According to LC-ωPBE-D3(BJ)/SMD//B3LYP-D4, the aqueous cleavage of the Si-N bond of Si(NHSiH3)2(NH2)-NH2 (a cluster model of silicon nitride) by H2PO4⁻ (3 further explicit waters, etchant at 1 mol/L, an alternative to the lowest path found, associative path) (remark: this method missed its lab check; ωB97M-V's Si-N barriers are far below those from measured etch rates) has a Gibbs energy barrier at 25 °C (largest rise from the reactants or any minimum reached first) of 27.3 kJ/mol. According to DFT-HSE06, substitutional niobium on the zirconium site paired with substitutional magnesium on the zirconium site in m-ZrO2 (ground-state configuration in each charge state) (remark: the pair may not be bound; the supercell may bias an open shell's anisotropy; not checked against measurements) has a transition level above the valence band top at a hydrostatic volume change of -1.5% (-2/-3) of 4.976 eV, a transition level above the valence band top at a hydrostatic volume change of +1.5% (-2/-3) of 4.821 eV, a transition level above the valence band top at -2% biaxial strain in the (001) plane (-2/-3) of 5.138 eV, a transition level above the valence band top at +2% biaxial strain in the (001) plane (-2/-3) of 4.708 eV, a transition level above the valence band top at -1% strain under uniaxial stress along [100] (-2/-3) of 4.953 eV and a transition level above the valence band top at +1% strain under uniaxial stress along [100] (-2/-3) of 4.831 eV. At the PBE0-D4//rev-vdW-DF2 level, solid Sr(C9H10BN6)2 (C9H10BN6 has SMILES c1cnn([BH-](n2cccn2)n2cccn2)c1) (molecular crystal, space group P21/c, 4 formula units per primitive cell) (remark: the same calculation in rev-vdW-DF2 missed its lab check on differences between like compounds) shows a sublimation enthalpy at 298 K of 152.9 kJ/mol. According to DFT-PBEsol, B1 CaO with 1 substitutional Mg on the Ca sublattice per 16-formula-unit supercell (stress-free, space group Im-3m, pseudocubic axes a ≤ b ≤ c, single domain at 0 K and fixed strain) (remark: not checked against measurements) has a permittivity between fields of ±1 MV/cm (along c) of 17.4, a polarization induced by 1 MV/cm (along c) of 1.45 μC/cm² and an energy density stored at 1 MV/cm (along c) of 0.72 J/cm³. According to HSE06 on r²SCAN geometries, a Zn atom (bonded to 4 O; 3.42 Å from the defect) at an O vacancy holding two H (charge 0; as two H on metals; the missing O was bonded to 3 In; nearest metals In at 1.9 Å, In at 2.3 Å, In at 2.4 Å, Zn at 3.2 Å and Zn at 3.3 Å) in indium zinc oxide (amorphous, 1 In per 1 Zn) (remark: such values missed their lab check; a learned potential made the glass; includes a lasting rearrangement of the glass) has a quadrupole coupling C_Q of ⁶⁷Zn of 13.8 MHz. According to harmonic transition-state theory on RPBE//rev-vdW-DF2, the reaction RuCp2* → Ru(Cp)* + (Cp)* on Al-terminated RuAl(100) precovered with 5.0 C2H5 per nm² (1.61 nm² surface supercell) (remark: a lower path may have been missed; DFT didn't follow the whole path; may be too fast, as any rise to the separated fragments isn't counted) has a log10 of the reaction probability per collision from the gas (300 °C, if the layer doesn't block it) of -46.3. According to LAK ΔSCF on r²SCAN geometries, an O atom (neighbours Ga at 1.81 Å (which has 4 O), In at 2.19 Å (5 O), In at 2.37 Å (7 O); 2.48 Å from the defect) at an O vacancy holding two H (charge 0; as two H on metals; the missing O was bonded to 2 In and 2 Ga; nearest metals Ga at 1.8 Å, In at 2.3 Å, Ga at 2.5 Å, In at 2.6 Å and Ga at 3.5 Å) in indium gallium oxide (amorphous, 3 In per 1 Ga) (remark: not checked against measurements; a learned potential made the glass) has a core-level O 1s binding-energy shift (relative to its element's mean in the defect-free film) of -0.55 eV. According to DFT-r2SCAN, an O atom (bonded to 2 In and 1 Zn; 2.97 Å from the defect) at an O vacancy (charge +2; the missing O was bonded to 1 In and 3 Zn; nearest metals Zn at 2.5 Å, In at 2.8 Å, Zn at 2.9 Å, Zn at 3.0 Å and Zn at 3.1 Å) in amorphous In-Zn oxide (In:Zn = 1:2) (remark: not checked against measurements; a learned potential made the glass; without the cell's charged background, about 0.2 eV higher per unit of positive charge; with the core hole its sign may differ) has an initial-state O 1s binding-energy shift (relative to its element's mean in the defect-free film) of 0.25 eV and an initial-state O 1s binding-energy shift (relative to the same atom without the defect) of 0.33 eV. According to RPBE//rev-vdW-DF2, SiH2F(ads) → SiH2(ads) + F(ads) on CoSi2(110) with mixed Co/Si termination (remark: not checked against measurements) has a reaction energy (each species adsorbed separately) of 0.27 eV. At the HSE06-D3(BJ)//r²SCAN+rVV10 level, the etch reaction SnF4(s) + CH3COOH(g) → SnF3(CH3COO)(g) + HF(g) of bulk SnF4 [I4/mmm] (remark: only r2SCAN+rVV10 has a lab check's verdict) shows an overall reaction energy per atom removed of 1.44 eV. According to PBEsol + non-self-consistent spin-orbit coupling on rescaled r²SCAN geometries, a free-standing 0.52 nm thick (0001) film of Pt2Al3 [P-3m1] (5 atomic layers, both faces Al-terminated and cut 0.97 Å above the next Pt layer, 300 K, current along [1-100]) (remark: not checked against measurements) has a ballistic conductance per width of 4.28 G₀/nm, a ballistic conductance per cross-sectional area of 0.639 ×10¹⁵ S/m², a ratio to the bulk's ballistic conductance per area of 1.35 and a ratio to the bulk's conductivity (at the same constant relaxation time) of 1.11. According to DFT (LDA), antipolar orthorhombic (Pbca) Hf0.5Zr0.5O2 co-doped with 6.25 cat.% Y and 6.25 cat.% Ta (in-plane lattice fixed to the polar phase's (001) plane at -2% biaxial strain, most stable orientation of this phase, one Hf14Zr14Y2Ta2O64 special quasirandom structure) (remark: not checked against measurements) has a shortest edge of the pseudocubic cell of 4.907 Å, a middle edge of the pseudocubic cell of 5.098 Å and a longest edge of the pseudocubic cell of 5.202 Å. According to rev-vdW-DF2, the band of the Si-O stretch of OH bonded to Si (3 modes per cell) at the reacting site after the step O-HfCl3* + MeNH2 → O-HfCl2(NHMe)* + HCl (earlier: HfCl4 binds at O-H and loses Cl as HCl) on α-cristobalite SiO2(101) with a single-silanol density of 4.9 nm⁻² (1.6 nm² supercell) (remark: such values missed their lab check in r2SCAN+rVV10; the product may have lower forms) has a harmonic wavenumber (intensity-weighted mean) of 935 cm-1. According to transition-state theory on r²SCAN+rVV10, the reaction Si-O + NH3 → Si-NH2 + H-O of one molecule with one Si-O bond in amorphous ZrSiO4 (at one 1.67 Å bond picked for a low transition state, with the attacked Si bonded to 4 O, and the leaving O to 1 Si and 2 Zr at angles of 98° and 105° to the bond) (remark: not checked against measurements; a learned potential made the glass; other bonds change too; the search is unsure in glasses with a metal; includes the molecule's move from another atom, where it may react more easily; a higher saddle may lie on the way; no tunnelling or back reaction) has a log10 of the rate constant in s⁻¹ (once the molecule is beside the bond, 400 °C) of 5.3 and a log10 of the rate constant in s⁻¹ (once the molecule is beside the bond, 900 °C) of 8.7. According to r²SCAN+rVV10, monoclinic P21/c HfO2 with 6.25% cation-site Na doping and 4.69% of O sites vacant for charge compensation (fully relaxed Hf30Na2O61 supercell, one special quasi-random structure) has an effective coordination number of Na of 5.2, a mean bond length of Na of 2.257 Å, an effective coordination number of Hf of 6.5, a mean bond length of Hf of 2.115 Å, an effective coordination number of O of 3.4 and a mean bond length of O of 2.121 Å. At the harmonic transition-state theory on optB88-vdW//rev-vdW-DF2 level, the reaction Al(CH3)2Cl* → Al(CH3)2* + Cl* on Al-terminated γ-TiAl(110) precovered with 8.8 CH3 per nm² (1.37 nm² surface supercell) (remark: the same calculation in rev-vdW-DF2 missed its lab check on clean surfaces' barriers; the surface itself rearranges; the layer rearranges into a lower form than its reference; an adsorbed state may be short-lived; the layer has a lower arrangement that the search missed; the barrier may be too high, as the path starts above the reactants' lowest state; the saddle has no imaginary mode on a rigid slab; counts from the reactant's rearranged layer; the top may be too high, as its layer is in a higher form than the reactant's; the search may have missed a lower arrangement of the layer; may include a further rebuilding of the surface; the layer is metastable; may be too fast, as any rise to the separated fragments isn't counted) shows a log10 of the forward rate constant in s⁻¹ (200 °C) of -2.8, a log10 of the forward rate constant in s⁻¹ (300 °C) of 0.0 and a log10 of the forward rate constant in s⁻¹ (400 °C) of 1.9. According to r²SCAN+rVV10, the reaction O-H* + Hf(NEtMe)4 → O-Hf(NEtMe)3* + HNEtMe (first ligand exchange) on (-111) surface of monoclinic HfO2, hydroxylated with 2.3 terminal and 2.3 bridging OH plus 2.3 H2O per nm² (1.31 nm² surface cell) has a highest occupied level of the slab (before the step, relative to vacuum) of -6.56 eV, a lowest unoccupied level of the slab (before the step, relative to vacuum) of -1.74 eV and a change in the cell's outward dipole (at the transition state, from the surface before the step) of 0.20 e Å. According to DFT-HSE06, a nitrogen-site vacancy paired with substitutional tin on the gallium site in GaN (ground-state configuration in each charge state) (remark: not checked against measurements) has a relaxation volume (charge 0) of 4.3 Å³, a slope of the formation energy with tensile biaxial strain in the (001) plane (charge 0) of -64 meV/%, a slope of the formation energy with tensile strain under uniaxial stress along [100] (charge 0, minimum over orientations) of -67 meV/% and a slope of the formation energy with tensile strain under uniaxial stress along [100] (charge 0, maximum over orientations) of 65 meV/%. At the RPBE on r²SCAN geometries level, vacancy-assisted potassium migration in ZrN [Fm-3m, cubic] (on the Zr sublattice, in a pair with one Zr vacancy) (remark: not checked against measurements) shows a solute-vacancy binding energy (positive if they attract) of 0.04 eV. At the r²SCAN-D4/SMD//B3LYP-D4 level, the aqueous oxidation of the Ge-Ge bond of Ge(OGeH3)2(GeH3)-GeH3 (a cluster model of germanium under its native oxide) by H2O2 (1 M etchant, +3 explicit H2O, multi-step oxidation) (remark: this method missed its lab check; the change with temperature is unreliable; ωB97M-V's barriers for Ge and SiGe are far above those from measured etch rates) shows a log10 of the Eyring rate per bond in s⁻¹ (80 °C, 1 mol/L of etchant) of -1.9. According to DFT-PBEsol, monoclinic P21/c HfO2 with 6.25% cation-site La doping and 1.56% of O sites vacant for charge compensation (in-plane lattice fixed to the polar phase's (001) plane at -2% biaxial strain, most stable orientation of this phase, one Hf30La2O63 special quasirandom structure) (remark: not checked against measurements) has an energy relative to the polar Pca21 film of -21.9 meV per formula unit. At the r²SCAN+rVV10//rev-vdW-DF2 level, the reaction 1/2 [RhCl(CO)2]2(g) + 1/6 (CH3)2NNH2(g) → Rh(s) + 1/3 HCN(g) + 2 CO(g) + HCl(g) (remark: this method missed its lab check, putting depositions too far uphill) shows a reaction free energy with each gas at 1 bar (200 °C) of 0.35 eV, a reaction free energy with each gas at 1 bar (300 °C) of -0.02 eV and a reaction free energy with each gas at 1 bar (400 °C) of -0.39 eV. At the r²SCAN+rVV10 level, the reaction Ga(CH3)3(g) → Ga(CH3)2* + CH3* (dissociative adsorption; Ga(CH3)2 goes to the Sb atom and CH3 to the In atom) at two bonded surface atoms (bare In and bare Sb) on InSb(110) surface without adsorbates (surface cell area 1.80 nm²) (remark: this method missed its lab check on barriers) shows an activation barrier (from the adsorbed state) of 0.27 eV, a transition-state energy (relative to the separated reactants) of -0.42 eV, a reverse barrier of 0.49 eV and an overall barrier (largest rise from any state to a later one) of 0.27 eV. At the r²SCAN+rVV10 with HSE06 band edges level, substitutional nickel on the bismuth site in rhombohedral Bi2Se3 (each chemical potential set to the energy per atom of the pure element) (remark: not checked against measurements) shows a formation energy with Fermi level in mid gap of 1.15 eV and a most stable charge with Fermi level in mid gap of -1 e.